Crystal & Symmetry & Theory & Result & experiment \\
\hline
VSrRbO$_3$ & #64 & r²SCAN & net magnetization 0.0 μB per atom & - \\
cubic perovskite TiBaO$_3$ & - & LDA & electron effective mass m* 0.55 m_e & TiBaO3 (P4mm): electron mass = 6.5 m_e \\